Simulation summary

HSEsol run on NiAg₂Al₄(100) [#107], 4.3 Å thick layer finished: density of states within about 0.2 eV of the Fermi level = 0.318 states/eV per atom
LDA run on manganese disilicide, (001)-cut slab, slab thickness of about 15 Å finished: density of states within about 0.2 eV of the Fermi level = 0.633 states/eV per atom, spin polarisation near the Fermi level = 18.35 %, largest spin moment on one atom = 0.835 μB
r²SCAN run on Ti₂CoZn(110) [#123], 6.3 Å thick layer finished: net magnetic moment = 0.1 μB/atom
PET-MAD-S 1.6 (machine-learned potential) run on Sn₃AsTe₂(001) [#12], 19.7 Å thick layer finished: surface energy = 0.3 J/m2
HSE run on Fr2Sb3 [Fmmm] finished: volume = 53 Å³/atom
r²SCAN run on MoRhPt(110) [#107], 9.7 Å thick layer finished: surface energy = 2.7 J/m2
SOGGA11 run on majindeite (Mg₂Mo₃O₈), vanadium-for-Mo substitution, 1 out of 6 (remark: doubtful: it includes the strain energy of another functional's geometry) finished: substitution energy = -0.9 eV
MACE-MPA-0 (machine-learned potential) run on In₅Al₃As₄Sb₄ [#160], Ge-for-Sb substitution (site 4 of 4), 1 out of 12 finished: substitution energy = 0.6 eV
HISS run on Ir₈Al₇Co [#227], distant pair (remark: doubtful: it includes the strain energy of another functional's geometry) finished: interaction energy of the pair (negative for attraction) = 0.643 eV
GGA-PBEsol run on Zn₄Cd₆SeSTe₈ [#1] finished: mean distance from S to its 4 nearest neighbours = 2.509 Å
r²SCAN run on Zn₃Ga₂Se₆ [#146], As-for-Se substitution (site 1 of 4), 1 out of 18 finished: substitution energy = 1.9 eV
mBEEF run on HfWO₄(110) [#109], 9.6 Å thick layer (remark: doubtful: the gap is so narrow that the bands may be crossed or inverted) finished: calculated band gap = 0.1 eV
BEEF-vdW run on Ti₂Mo [#139], Zr-for-Ti substitution, 1 out of 18 finished: substitution energy = 0.2 eV
BLYP run on Pt7Ag5 [P2/m], (100) surface, 5.9 Å film finished: work function = 4.9 eV
r²SCAN run on Nb4SnSe8 [F-43m], As substituting for Sn, 1 in 4 (remark: doubtful: the moment doesn't fit the electron count, so bands are partly filled on this k-mesh) finished: net spin moment of the cell = 1.998 μB, largest spin moment on one atom = 0.293 μB
HSE run on Hg2Zn3Se3Te2 [Cm], Mg substituting for Zn (site 1 of 3), 1 in 9 finished: calculated widest gap near the Fermi level = 0.864 eV, calculated gap between filled and empty levels = 0.864 eV
rVV10 run on Hf2PSe2 [R-3m], sheet, 1 layer finished: density of states within about 0.2 eV of the Fermi level = 0.318 states/eV per atom
HSE run on Hg2Zn3SeS2Te2 [Cm] finished: mean distance from Se to its 4 nearest neighbours = 2.544 Å, mean distance from S to its 4 nearest neighbours = 2.486 Å
LDA run on Fe₃Ni(0001) [#166], 5.7 Å thick layer finished: work function = 3.9 eV
r²SCAN run on LaCuGa₃(100) [#107], 6.4 Å thick layer (remark: doubtful) finished: density of states within about 0.2 eV of the Fermi level = 0.434 states/eV per atom
PET-OMAD-S (machine-learned potential) run on AlSiP₃(001) [#62], 12.1 Å thick layer finished: surface energy = 0.8 J/m2
r2SCAN+D3(BJ) run on HfZr₃O₈ [#21], neutral O vacancy defect (site 3 of 3), 36-atom cell, chemical potentials of the pure elements (remark: doubtful: it includes the strain energy of another functional's geometry) finished: formation energy = 6.8 eV
WC run on La₃Au₈Al₃ [#2] finished: density of states within about 0.4 eV of the Fermi level = 0.520 states/eV per atom
r²SCAN run on BaBi₂O₆ [#162], S-for-O substitution, 1 out of 18 finished: lattice constant a = 5.649 Å, lattice constant c = 5.834 Å, mean distance from the doped site to its 2 nearest neighbours = 2.541 Å, change in volume per atom = 2.618 %
MS-PBEl run on Ag₂GeTe₃ [#8] finished: density of states within about 0.4 eV of the Fermi level = 0.263 states/eV per atom
LDA run on SrMgAu₂Ge₂(11-20) [#164], 4.4 Å thick layer finished: work function = 4.3 eV
GW (G0W0 from r2SCAN) run on CdZn₂Se₃ [#9] finished: calculated smallest direct gap = 2.145 eV
GGA-PBEsol run on VRh, (001)-cut slab, ca. 13 Å thick, in the ordered crystal's own setting, outermost Rh sites occupied by Ir finished: density of states within about 0.2 eV of the Fermi level = 1.016 states/eV per atom
PET-OMat-S (machine-learned potential) run on VCr₃ [#63] finished: volume = 12 Å³/atom
r²SCAN run on MgNb2S4 [Pnnm], (100) surface, 8.6 Å film finished: surface energy = 1.6 J/m2
BLYP+D3 run on CdIn2GeN4 [I-42m] finished: formation energy = -0.2 eV/atom
GGA-PBEsol run on ZrCo₅NiSi₆ [#35] finished: net magnetic moment = 0.0 μB/atom